Simulation summary

Formula, Symmetry, System, Method, Result
Ca4Au5Si3, Cm, "neutral Si vacancy (site 1 of 3), 36-atom cell", r²SCAN, density of states N(E) averaged over approximately EF ± 0.4 eV 0.332 states/eV per atom
trigonal Hf4ZrTiN6, "P3, no. 143", "neutral N vacancy, 36-atom cell", GGA-PBEsol, density of states N(E) averaged over approximately EF ± 0.4 eV 0.302 states/eV per atom
cubic Ca3LaAu4, "Im-3m, no. 229", "neutral Ca interstitial, 32-atom cell", r²SCAN, density of states N(E) averaged over approximately EF ± 0.4 eV 0.628 states/eV per atom
monoclinic Pt5PdTe6S6, "Cm, no. 8", -, rev-vdW-DF2, "density of states N(E) averaged over approximately EF ± 0.4 eV 0.293 states/eV per atom; energy of mixing ΔE_mix (reference states: Pt5PdS12 and Pt5PdTe12, both in space group C2/m) 47.95 meV atom⁻¹"